Calculations on the (P$_\text{Si}$ + H$_\text{i}$) complex in quartz (SiO$_2$) [P3$_2$21] (charge -1, spin 1/2, about C1 symmetry, nucleus: O with 1 Si at 1.59 Å and 1 P at 1.73 Å, 1.73 Å from the atom with the most spin) with r2SCAN on HSE06 geometries (remark: this charge is never the stable one; in a test radical the isotropic part was over 25% off the all-electron value) yield a Fermi contact hyperfine coupling a$_{iso}$ of ¹⁷O of -39.7 MHz and a ¹⁷O anisotropic HFCC A$_{aniso}$ (A∥ = A$_{iso}$ + 2A_aniso) of -15.0 MHz.
With r2SCAN on HSE06 geometries, we obtain for the point defect Li$_\text{Hf}$ in monoclinic HfO$_2$ [P2$_1$/c] (charge -2, spin 1/2, about C1 symmetry, nucleus: O with 1 Li at 1.93 Å and 2 Hf at 1.95 to 2.02 Å, 2.81 Å from the atom with the most spin) (remark: this charge is never the stable one; in a test radical the isotropic part was over 25% off the all-electron value) a Fermi contact hyperfine coupling a$_{iso}$ of ¹⁷O of -7.48 MHz and a ¹⁷O anisotropic HFCC A$_{aniso}$ (A∥ = A$_{iso}$ + 2A_aniso) of -4.94 MHz.